{"formula": "C diffusion along the Σ19 (116)[1-10] symmetric tilt grain boundary in bcc Mo", "xc": "RPBE", "remark": "the same calculation in r2SCAN missed its lab check", "relative stability of substitutional C (energy above the lowest-energy C state there) [eV]": 1.09, "energy of the C interstitial relative to the lowest-energy C configuration there [eV]": 0.00}
{"formula": "C diffusion along the Σ11 (113)[1-10] symmetric tilt grain boundary in fcc Ag", "xc": "r²SCAN", "remark": "this method missed its lab check", "relative stability of substitutional C (energy above the lowest-energy C state there) [eV]": 0.69, "energy of the C interstitial relative to the lowest-energy C configuration there [eV]": 0.00}
{"formula": "C diffusion along the coincidence interface of Cu(111) with Ti-terminated TiN(111)", "case": "matched at 4:3 surface cells, rotated by 30°, TiN strained by -2.4% and -2.4%", "xc": "r²SCAN", "remark": "this method missed its lab check; an idealized interface", "relative stability of substitutional C (energy above the lowest-energy C state there) [eV]": 1.03, "energy of the C interstitial relative to the lowest-energy C configuration there [eV]": 0.00}